DFT results

According to r2SCAN+D3(BJ), Al4Se3S (P3m1, no. 156) has a direction-averaged hole mass mh (harmonic mean) of 0.550 m_e, a Hill shear modulus of 19.11 GPa, a Young's modulus E in the Hill approximation of 47.77 GPa, a C11 of 104.7 GPa and a C12 of 28.26 GPa.

At the WC level, a 2D slab of W2Se3Te (+0.8% biaxial strain in its plane) shows a direction-averaged hole mass mh (harmonic mean) of 0.445 m_e.

At the DFT-PBE level, Sr2PbTiO6 (P4mm, no. 99) (+1% uniaxial strain along [100]) shows a direction-averaged hole mass mh (harmonic mean) of 1.476 m_e.

At the GLLB-SC level, LiBeAs (P4/nmm, no. 129) (-1% uniaxial strain along [100]) shows a direction-averaged hole mass mh (harmonic mean) of 0.316 m_e.

According to optB88-vdW, Hf2TiO6 (P-3m1, no. 164) (on the lattice of Hf2ZrO6) has a direction-averaged hole mass mh (harmonic mean) of 0.724 m_e.

At the DFT-PBE level, a 2D slab of Al2SeS (on the lattice of Ga2SeS) shows a direction-averaged hole mass mh (harmonic mean) of 2.264 m_e.

According to DFT-PBEsol, Pb2CuTeO6 (I4/m, no. 87) (+2% biaxial strain in the (001) plane, other dimensions held) (remark: doubtful) has a direction-averaged hole mass mh (harmonic mean) of 1.118 m_e.

At the PBE+D3(BJ) level, orthorhombic silicon disulfide (-0.75% uniaxial strain along [010]) shows a direction-averaged hole mass mh (harmonic mean) of 1.516 m_e, an E(ε) − E(0) of 0.030 meV atom⁻¹ and a uniaxial stress σ (positive in tension) of -0.041 GPa.

According to GLLB-SC, InGaAl4P6 (C222, no. 21) (+1.5% uniaxial strain along [010]) has a direction-averaged hole mass mh (harmonic mean) of 0.339 m_e.

At the DFT-PBE level, Li2TaNbO6 (R3) (+1% uniaxial strain along [0001]) shows a direction-averaged hole mass mh (harmonic mean) of 1.843 m_e, an E(ε) − E(0) of 0.598 meV atom⁻¹ and a uniaxial stress σ (positive in tension) of 1.994 GPa.

At the GFN1-xTB (tight binding) level, GeSnSi4N8 (P1, no. 1) (remark: doubtful) shows a direction-averaged hole mass mh (harmonic mean) of 3.896 m_e.

According to DFT-PBEsol, Si2GeO6 (C2) (-2% biaxial strain in the (001) plane) (remark: doubtful) has a direction-averaged hole mass mh (harmonic mean) of 3.844 m_e.

At the DFT (r2SCAN) level, MgZrO3 (Cm) (-2.4% biaxial strain in the (001) plane) shows a direction-averaged hole mass mh (harmonic mean) of 1.867 m_e, an E(ε) − E(0) of 13.25 meV atom⁻¹ and an average in-plane normal stress (+ tensile, − compressive) of -7.244 GPa.

At the DFT-PBE level, In3AlP4 (Amm2, no. 38) shows a direction-averaged hole mass mh (harmonic mean) of 0.177 m_e.

At the DFT-PBE level, LaYTa2O8 (P2, no. 3) shows a direction-averaged hole mass mh (harmonic mean) of 2.303 m_e.

According to optB88-vdW, NaNbO2S (P4/mmm, no. 123) (remark: doubtful) has a direction-averaged hole mass mh (harmonic mean) of 0.440 m_e.

At the LAK level, GeSb2S2Te2 (R3m, no. 160) (remark: doubtful: the gap is so narrow that the bands may be inverted) shows a direction-averaged hole mass mh (harmonic mean) of 0.200 m_e.

At the DFT-PBEsol level, a 2D slab of CdZn3O4 shows a direction-averaged hole mass mh (harmonic mean) of 1.504 m_e.

At the DFT (r2SCAN) level, ScIn2GaO6 (R3) (remark: doubtful) shows a direction-averaged hole mass mh (harmonic mean) of 1.889 m_e.

According to PBE+D3, BaFI (P4/nmm) (on the lattice of BaFBr) has a direction-averaged hole mass mh (harmonic mean) of 0.740 m_e.

According to r2SCAN+D4, cubic lanthanum aluminum oxide (-0.8% biaxial strain in the (001) plane) (remark: doubtful) has a direction-averaged hole mass mh (harmonic mean) of 0.901 m_e.

At the GFN1-xTB (tight binding) level, W2Mo2S7Se (Pm, no. 6) (-0.8% biaxial strain in the (001) plane) (remark: doubtful: it relaxed to a cell whose proportions differ from the given one's by over 8%) shows a direction-averaged hole mass mh (harmonic mean) of 0.890 m_e, an E(ε) − E(0) of 1.461 meV atom⁻¹ and an average in-plane normal stress (+ tensile, − compressive) of -1.699 GPa.

According to DFT-PBEsol, Y2ScInN4 (R3m) has a direction-averaged hole mass mh (harmonic mean) of 0.421 m_e.

According to DFT (LDA), H2CdSnO4 (Pm, no. 6) (remark: doubtful) has a direction-averaged hole mass mh (harmonic mean) of 1.619 m_e.